r²SCAN+rVV10 predicts that monoclinic (P21/c) ZrO2 with B on 12.5% of the cation sites and compensating vacancies on 3.12% of the O sites (stress-free, one quasi-random Zr28B4O62 cell) has a mean Bader charge of B of 2.43 e, a mean Bader charge of Zr of 2.68 e and a mean Bader charge of O of -1.37 e. r²SCAN+rVV10 predicts that boron-doped wurtzite AlN (25% of cation sites) with dopants filling consecutive basal planes in turn (no applied stress or strain, modeled with an Al₃₆B₁₂N₄₈ cell) has a mean Bader charge of B of 2.28 e, a mean Bader charge of Al of 2.50 e and a mean Bader charge of N of -2.45 e.